Computed values

| compound | system | method | remark | O K-edge XAS onset shift vs. the same atom in the defect-free structure [eV] | O K-edge NEXAFS centroid shift referenced to the same atom without the defect [eV] |
|---|---|---|---|---|---|
| amorphous InGaZnO4 with a low mass density of 5.24 g cm⁻³ | O atom (neighbours Ga at 1.87 Å (which has 4 O), In at 2.02 Å (4 O), Zn at 2.17 Å (4 O); 1.84 Å from the defect) at an O vacancy (charge +2; the missing O was bonded to 1 In, 2 Ga and 1 Zn; nearest metals Ga at 1.9 Å, Ga at 2.0 Å, Zn at 2.1 Å, In at 2.5 Å and Zn at 3.7 Å) | r²SCAN with a full core hole | such values missed their lab check; a learned potential made the glass; includes a lasting rearrangement of the glass | 0.02 | -0.26 |
| amorphous oxide with a metal composition of In:Ga:Zn = 5:1:3 | O atom (neighbours Zn at 1.92 Å (which has 4 O), Ga at 1.94 Å (5 O), In at 2.19 Å (5 O), In at 2.35 Å (6 O); 3.21 Å from the defect) at an O vacancy (charge +2; the missing O was bonded to 1 Ga and 2 Zn; nearest metals Zn at 2.4 Å, Ga at 2.5 Å, Zn at 2.7 Å, Zn at 3.0 Å and Zn at 3.4 Å) | r²SCAN with a full core hole | such values missed their lab check; a learned potential made the glass; includes a lasting rearrangement of the glass | -0.51 | 0.35 |
| amorphous oxide with a metal composition of In:Ga:Zn = 1:3:6 | O atom (of a hydroxyl; neighbours Ga at 1.89 Å (which has 4 O), Zn at 2.06 Å (4 O); H at 0.965 Å; 0.97 Å from the defect) at interstitial H (charge +1; as a hydroxyl; nearest metals Ga at 2.4 Å, Zn at 2.6 Å, Zn at 2.7 Å, Zn at 2.8 Å and Ga at 3.2 Å) | r²SCAN with a full core hole | such values missed their lab check; a learned potential made the glass | 0.83 | 0.68 |
| amorphous oxide with a metal composition of In:Ga:Zn = 1:2:1 | O atom (neighbours Ga at 1.85 Å (which has 4 O), Zn at 1.95 Å (4 O), In at 2.09 Å (4 O); 3.35 Å from the defect) at an O vacancy (charge 0; the missing O was bonded to 1 In, 2 Ga and 1 Zn; nearest metals Ga at 1.6 Å, In at 1.6 Å, Zn at 1.9 Å, Ga at 3.2 Å and Ga at 3.2 Å) | r²SCAN with a full core hole | such values missed their lab check; a learned potential made the glass; includes a lasting rearrangement of the glass | -0.15 | 0.16 |
| amorphous oxide with a metal composition of In:Ga:Zn = 5:1:6 | O atom (neighbours Ga at 1.85 Å (which has 4 O), Zn at 2.03 Å (4 O), In at 2.12 Å (5 O); 3.22 Å from the defect) at an O vacancy (charge 0; the missing O was bonded to 3 In; nearest metals In at 1.3 Å, In at 2.2 Å, In at 3.0 Å, Zn at 3.3 Å and In at 3.3 Å) | r²SCAN with half a core hole | such values missed their lab check; a learned potential made the glass; includes a lasting rearrangement of the glass | -0.45 | 0.29 |
| amorphous-phase In2O3 | O atom (of a hydroxyl; neighbours In at 2.20 Å (which has 5 O), In at 2.21 Å (5 O), In at 2.62 Å (6 O); H at 0.995 Å; 1.0 Å from the defect) at interstitial H (charge +1; as a hydroxyl; nearest metals In at 2.6 Å, In at 2.7 Å, In at 2.8 Å, In at 2.9 Å and In at 3.1 Å) | LAK with a full core hole on r²SCAN geometries | such values missed their lab check; a learned potential made the glass | 2.27 | 1.14 |
| amorphous In-Ga-Zn oxide (In:Ga:Zn = 4:1:1) | O atom (of a hydroxyl; neighbours Zn at 2.05 Å (which has 4 O), In at 2.16 Å (6 O), In at 2.16 Å (6 O); H at 1.015 Å; 1.01 Å from the defect) at interstitial H (charge +1; as a hydroxyl; nearest metals Zn at 2.2 Å, Zn at 2.3 Å, In at 2.7 Å, In at 2.7 Å and In at 2.8 Å) | r²SCAN with half a core hole | such values missed their lab check; a learned potential made the glass; includes a lasting rearrangement of the glass | 1.50 | 1.55 |
| amorphous oxide with a metal composition of In:Ga:Zn = 1:1:2 | O atom (neighbours Zn at 1.96 Å (which has 4 O), In at 2.05 Å (4 O), In at 2.14 Å (5 O); 2.45 Å from the defect) at an O vacancy (charge +2; the missing O was bonded to 2 In and 1 Ga; nearest metals In at 2.2 Å, Ga at 2.5 Å, In at 2.5 Å, Zn at 3.4 Å and In at 3.9 Å) | r²SCAN with a full core hole | such values missed their lab check; a learned potential made the glass; includes a lasting rearrangement of the glass | -0.14 | -0.22 |
| amorphous oxide with a metal composition of In:Ga:Zn = 2:2:1 | O atom (of a hydroxyl; neighbours Ga at 1.92 Å (which has 5 O), Zn at 2.00 Å (4 O); H at 0.995 Å; 1.0 Å from the defect) at interstitial H (charge +1; as a hydroxyl; nearest metals Ga at 2.3 Å, Zn at 2.5 Å, Zn at 2.9 Å, In at 3.0 Å and In at 3.1 Å) | r²SCAN with a full core hole | such values missed their lab check; a learned potential made the glass | 1.93 | 0.86 |
| amorphous oxide of In and Ga in the atomic ratio 1:1 | O atom (neighbours Ga at 1.84 Å (which has 4 O), Ga at 1.92 Å (4 O), In at 2.09 Å (5 O); 2.4 Å from the defect) at an O vacancy (charge +2; the missing O was bonded to 2 In and 1 Ga; nearest metals In at 2.2 Å, In at 2.2 Å, Ga at 2.3 Å, Ga at 3.5 Å and Ga at 3.5 Å) | r²SCAN with half a core hole | such values missed their lab check; a learned potential made the glass | -1.17 | -0.25 |
| amorphous In-Ga-Zn oxide (In:Ga:Zn = 1:1:4) | O atom (neighbours Ga at 1.85 Å (which has 4 O), Ga at 1.88 Å (3 O), Zn at 2.01 Å (5 O); 2.78 Å from the defect) at an O vacancy (charge 0; the missing O was bonded to 1 In, 1 Ga and 1 Zn; nearest metals Ga at 1.4 Å, In at 1.8 Å, Zn at 2.5 Å, In at 3.5 Å and In at 3.5 Å) | r²SCAN with half a core hole | such values missed their lab check; a learned potential made the glass | -0.59 | -0.22 |
| amorphous oxide with a metal composition of In:Ga:Zn = 1:3:2 | O atom (neighbours Ga at 1.85 Å (which has 4 O), Ga at 1.99 Å (4 O), Zn at 1.99 Å (4 O), In at 2.37 Å (5 O); 2.45 Å from the defect) at an O vacancy (charge 0; the missing O was bonded to 2 In and 1 Ga; nearest metals In at 1.6 Å, Ga at 1.9 Å, In at 2.0 Å, Ga at 3.2 Å and Ga at 3.2 Å) | r²SCAN with half a core hole | such values missed their lab check; a learned potential made the glass | -1.05 | -0.17 |
| amorphous oxide with a metal composition of In:Ga:Zn = 3:1:2 | O atom (neighbours Zn at 1.89 Å (which has 4 O), In at 2.06 Å (5 O), In at 2.14 Å (5 O), In at 2.52 Å (6 O); 3.4 Å from the defect) at an O vacancy (charge 0; the missing O was bonded to 2 In, 1 Ga and 1 Zn; nearest metals In at 1.5 Å, In at 1.7 Å, Ga at 2.3 Å, Zn at 2.9 Å and Ga at 3.4 Å) | LAK with a full core hole on r²SCAN geometries | such values missed their lab check; a learned potential made the glass; includes a lasting rearrangement of the glass | -0.11 | 0.37 |
| amorphous oxide with a metal composition of In:Ga:Zn = 2:1:2 | O atom (neighbours In at 2.03 Å (which has 4 O), In at 2.12 Å (5 O), In at 2.25 Å (5 O), In at 2.30 Å (6 O); 1.85 Å from the defect) at an O vacancy (charge +2; the missing O was bonded to 2 In and 1 Zn; nearest metals In at 2.3 Å, In at 2.4 Å, Zn at 2.8 Å, In at 2.8 Å and In at 3.1 Å) | r²SCAN with half a core hole | such values missed their lab check; a learned potential made the glass | 0.18 | 0.04 |
| amorphous oxide of In and Ga in the atomic ratio 3:1 | O atom (neighbours Ga at 1.88 Å (which has 4 O), Ga at 1.91 Å (4 O), In at 2.19 Å (5 O), In at 2.55 Å (6 O); 2.25 Å from the defect) at an O vacancy (charge +2; the missing O was bonded to 4 In and 1 Ga; nearest metals Ga at 2.2 Å, In at 2.2 Å, In at 2.4 Å, In at 2.5 Å and In at 2.6 Å) | r²SCAN with a full core hole | such values missed their lab check; a learned potential made the glass; includes a lasting rearrangement of the glass | 0.26 | -0.21 |
| amorphous In-Zn oxide (In:Zn = 1:3) | O atom (neighbours Zn at 1.95 Å (which has 4 O), Zn at 2.01 Å (4 O), Zn at 2.01 Å (3 O), In at 2.08 Å (5 O); 2.77 Å from the defect) at an O vacancy (charge 0; the missing O was bonded to 1 In and 3 Zn; nearest metals Zn at 1.6 Å, Zn at 1.8 Å, In at 1.9 Å, Zn at 3.1 Å and Zn at 3.2 Å) | r²SCAN with half a core hole | such values missed their lab check; a learned potential made the glass; it may ionize in a larger cell | -0.16 | -0.06 |